Computed values

1. bare Cu(111), ordered monolayer of the thiol C11H24S (R-SH → RS* + ½ H2, R = undecyl), 5.21 molecules per nm², 2 per cell: rev-vdW-DF2 (remark: not checked against measurements; without the metal adatoms that real thiolates bind) ΔE_rxn per molecule (vs uncoated surface + gas, negative if favourable) -1.97 eV, reaction energy per unit area relative to the uncoated surface and gas-phase molecules (negative = favorable) -10.2 eV/nm²
2. unmodified HfO₂(1̄11) in the monoclinic phase, ordered monolayer of the thiol C12H23F3S (R-SH → RS* + H*, R = 12,12,12-trifluorododecyl, H* on a surface anion), packing density 4.58 molecules/nm², 2 per supercell: r2SCAN+rVV10 on rev-vdW-DF2 geometries (remark: not checked against measurements; protons moved, so the layer isn't quite the equation's product) ΔE_rxn per molecule (vs uncoated surface + gas, negative if favourable) -2.11 eV
3. Ru(0001) (clean surface), ordered monolayer of the carboxylic acid C13H10O2 (R-COOH → RCOO* + ½ H2, R = biphenyl-4-yl), packing density 3.97 molecules/nm², 2 per supercell: rev-vdW-DF2 (remark: not checked against measurements) ΔE_rxn per molecule (vs uncoated surface + gas, negative if favourable) -1.99 eV, reaction energy per unit area relative to the uncoated surface and gas-phase molecules (negative = favorable) -7.9 eV/nm², work function of the unfunctionalized surface 5.36 eV
4. W(110) (clean surface), ordered monolayer of the thiol C11H24S (R-SH → RS* + ½ H2, R = undecyl), packing density 4.04 molecules/nm², 2 per supercell: optB88-vdW on rev-vdW-DF2 geometries (remark: not checked against measurements) ΔE_rxn per molecule (vs uncoated surface + gas, negative if favourable) -3.46 eV
5. bare Mo(110), ordered monolayer of the thiol C11H24OS (R-SH → RS* + ½ H2, R = 11-hydroxyundecyl), 3.58 molecules per nm², 1 per cell: BEEF-vdW on rev-vdW-DF2 geometries (remark: not checked against measurements) ΔE_rxn per molecule (vs uncoated surface + gas, negative if favourable) -3.05 eV, work function of the unfunctionalized surface 4.79 eV
6. bare Co(0001), ordered monolayer of the amine C12H27N (R-NH2 → RNH2*, R = dodecyl), 3.81 molecules per nm², 1 per cell: optB88-vdW on rev-vdW-DF2 geometries (remark: not checked against measurements) ΔE_rxn per molecule (vs uncoated surface + gas, negative if favourable) -2.14 eV
7. unmodified WO₃(001) in the monoclinic phase, ordered monolayer of the carboxylic acid C19H38O2 (R-COOH → RCOO* + H*, R = octadecyl, H* on a surface anion), packing density 3.69 molecules/nm², 2 per supercell: BEEF-vdW on rev-vdW-DF2 geometries (remark: not checked against measurements; protons moved, so the layer isn't quite the equation's product) ΔE_rxn per molecule (vs uncoated surface + gas, negative if favourable) -2.10 eV
8. α-SiO₂(0001) (quartz) bearing 9.7 geminal Si-OH groups per nm², ordered monolayer of the aminosilane C12H29NSi (O-H* + R-SiMe2(NMe2) → O-SiMe2R* + HNMe2, R = octyl), packing density 2.44 molecules/nm², 2 per supercell: BEEF-vdW on rev-vdW-DF2 geometries (remark: not checked against measurements) ΔE_rxn per molecule (vs uncoated surface + gas, negative if favourable) -0.88 eV